Computed values

With r²SCAN+D3(BJ)-ATM, we obtain for Cu$_{11}$LiPt$_{4}$ (Ama2, orthorhombic) (dopants on mutually distant sites) a mean density of states in a window of roughly ±0.4 eV centred on E$_{F}$ of 0.416 states/eV per atom and a pairwise interaction energy ΔE$_{int}$ (positive = repulsive) of 0.018 eV. With r²SCAN+SOC, we obtain for Ga$_{3}$AgBa$_{2}$ (Fmmm, orthorhombic) a mean density of states in a window of roughly ±0.4 eV centred on E$_{F}$ of 0.641 states/eV per atom.